Computed values

crystal, case, theory, remark, isotropic ¹¹⁹Sn hyperfine coupling a [MHz], axial ¹¹⁹Sn hyperfine coupling b (A∥ = a + 2b) [MHz]
rutile SnO2, "(In_Sn + In_Sn) complex, charge -1, spin 1/2, about Cs symmetry, nucleus: Sn with 6 O at 2.04 to 2.07 Å, 4.89 Å from the atom with the most spin, mean of 2 alike", DD-PBE0 on HSE06 geometries, the isotropic part lacks core polarization, 11.2, -0.69